Computed values

Q: What does optB88-vdW//rev-vdW-DF2 give for the surface reaction SiH<sub>4</sub>(ads) + F(ads) → SiH<sub>3</sub>(ads) + HF(ads) on Mo(110) (remark: not checked against measurements)?
A: The reaction energy relative to isolated adsorbed species, without coadsorbate interactions is 1.37 eV.

Task: estimate the RPBE//rev-vdW-DF2 result for decomposition of surface-bound Ru(cyclo-CCHCHCHCH)(CH<sub>3</sub>)(CO)<sub>2</sub> to adsorbed Ru(CH<sub>3</sub>)(CO)<sub>2</sub> and adsorbed cyclo-CCHCHCHCH on ruthenium (0001) (remark: this method puts whole depositions too far uphill).
Answer: reaction energy relative to isolated adsorbed species, without coadsorbate interactions 0.72 eV